Computed values

[r²SCAN on HSE06 geometries] α-aluminum oxide, Ga substitutional on Al paired with a La substitutional on Al, charge +1, spin 1/2, about C1 symmetry, nucleus: O with 4 Al at 1.86 to 1.99 Å, 2.52 Å from the atom with the most spin (remark: in a test radical the isotropic part was over 25% off the all-electron value): isotropic ¹⁷O hyperfine coupling a = -7.96 MHz, axial ¹⁷O hyperfine coupling b (A∥ = a + 2b) = -9.07 MHz
[HSE06] monoclinic hafnia (P2₁/c), Pd substitutional on Hf, charge -1, spin 1/2, about C1 symmetry, nucleus: O with 1 Pd at 1.97 Å and 2 Hf at 2.05 to 2.07 Å, 1.97 Å from the atom with the most spin: isotropic ¹⁷O hyperfine coupling a = -9.51 MHz, axial ¹⁷O hyperfine coupling b (A∥ = a + 2b) = -3.32 MHz, quadrupole coupling eQVzz/h of ¹⁷O = -6.64 MHz, field-gradient asymmetry η = 0.42, net spin on the atom (in its Voronoi cell) = 0.015 electrons, net s spin on the atom (in its PAW sphere) = 0.001 electrons